First-principles data

formula; space group; case; method; remark; result
polar orthorhombic ZrO2; -; Gd_{Zr} defect; r2SCAN with HSE06 band edges; -; emission FWHM at room temperature for electron capture in charge state 0 0.65 eV
L12 ZrIr3; Pm-3m; Vac_{Zr} (q = 0) defect, Zr-rich growth conditions; r2SCAN meta-GGA; -; "E_f (unrelaxed) 6.85 eV; variation of the total magnetic moment 0.0 Bohr magnetons"
BaSn0.7Zr0.3(PO4)2; C2/m; random alloy; HSE06 hybrid DFT; -; "conduction band edge near k = (0.28, 0, −0.18) relative to the VBM 6.28 eV; bandgap to the lowest conduction state at the zone-edge wave vector (0, 0, 0.5) 6.33 eV"
Sn2P2S6; Pc; (010) surface plane, half a layer of S termination above half a layer of S and SnP; r2SCAN meta-GGA; -; surface energy 0.1 J m-2
zinc-blende ZnS; -; Fe_{Zn} defect; HSE06 hybrid DFT; -; "ZPL position for electron capture by a center of charge +1 2.71 eV; relaxation energy for electron capture in charge state +1 0.35 eV; mean phonon energy Eph for capture of an electron by the +1 charge state 38 meV; lower limit on the Huang–Rhys factor for electron capture by a center of charge +1 9.2; classical electron capture barrier for charge state +1 4.01 eV; photoluminescence peak energy for radiative recombination of a conduction-band electron with the defect in charge state +1 2.37 eV"
U2N2Se; P-3m1; (10-10) surface, ending in half a plane of Se over UN; r2SCAN meta-GGA; -; isotropic part of the surface stress tensor (positive for tension) -0.2 N/m
ordered MgSnAs1.5P0.5; C2; (001) surface plane, half a layer of As termination above Mg; r2SCAN+rVV10; -; outward relaxation of surface As atoms relative to the slab center -0.33 Å
Cs4TlSbCl12; I41/amd; (112) surface plane, Cs2Cl6 termination above TlSb, from the bulk band edges; r2SCAN+rVV10; -; EA 5.3 eV
laurite (RuS2); -; (111) surface plane, 3 S termination above S; r2SCAN meta-GGA; -; isotropic part of the surface stress tensor (positive for tension) 2.9 N/m
Sc3GaTe6; Cmc21; N_{Te} defect, Wyckoff position 8b at (0.16, 0.04, 0.3), most favourable chemical potential limit for the defect; r2SCAN+rVV10 with HSE06 band edges; -; "defect formation energy at the valence band maximum (q = +1) 1.50 eV; defect formation energy at the valence band maximum (q = -1) 2.08 eV"
2H-MoS2; P63/mmc; As_{i} defect; r2SCAN+rVV10 with HSE06 band edges; further charges may be stable; "unpaired-spin count for q = +3 0.00; unpaired-spin count for q = +2 1; unpaired-spin count for q = -1 0.00"
Sr3TiRuO7; I4mm; (101) surface, ending in half a plane of Sr over O, Sr, O and RuO; r2SCAN meta-GGA; -; WF 2.7 eV
CaGa2As2O7; R32; (10-14) surface, ending in O over Ga, O and O; r2SCAN meta-GGA; -; outward relaxation of surface O atoms relative to the slab center -0.12 Å
GaAl3N4; Pmn21; (010) surface, ending in GaAlN2 over Al2N2, from the bulk band edges; r2SCAN meta-GGA; -; ionisation energy 6.2 eV
C15 NpRu2; -; (100) surface plane, half a layer of Np termination above 2 Ru; r2SCAN meta-GGA; -; outward relaxation of surface Np atoms relative to the slab center -0.22 Å
3R-MoSeS; -; S_{Mo} defect, optimal growth conditions for forming the defect; r2SCAN+rVV10 with HSE06 band edges; -; "defect formation energy at the valence band maximum (q = +1) 4.13 eV; defect formation energy at the valence band maximum (q = 0) 3.73 eV; defect formation energy at the valence band maximum (q = -1) 4.36 eV; defect formation energy at the valence band maximum (q = -2) 5.49 eV; defect formation energy at the valence band maximum (q = -3) 7.19 eV"